α-cristobalite SiO2(101) with 4.9 single silanols per nm², adsorbed product of the step O-SiHCl2* + H2O → O-SiHCl(OH)* + HCl (earlier: SiHCl3 binds at O-H and loses Cl as HCl), coverage 0.61 per nm² by r2SCAN on r2SCAN+rVV10 geometries (remark: the product may have lower forms) → change in vacuum level on adsorption (after minus before) 0.02 eV